r2SCAN with a full core hole predicts that an O atom (neighbours Zn at 2.06 Å (which has 4 O), In at 2.07 Å (4 O), In at 2.09 Å (5 O)) in a-InGaZnO4 (low density, 4.75 g/cc) (defect-free quenched configuration #4, spectral broadening 1 eV, measured ZnO peak used as the energy calibration standard) (remark: such values missed their lab check; a learned potential made the glass) has an onset of the O K-edge absorption (where the cross-section reaches 0.25 Mb) of 530.48 eV, a centroid of the O K-edge absorption (over 528 to 548 eV) of 538.38 eV, a peak energy of the O K-edge absorption (1st of 4 peaks) of 532.7 eV, a peak energy of the O K-edge absorption (2nd of 4 peaks) of 539.2 eV, a peak energy of the O K-edge absorption (3rd of 4 peaks) of 541.7 eV and a peak energy of the O K-edge absorption (4th of 4 peaks) of 544.2 eV.